* Al$_{3}$AsSb$_{2}$ (space group P3m1): BLYP theoretical band gap 0.29 eV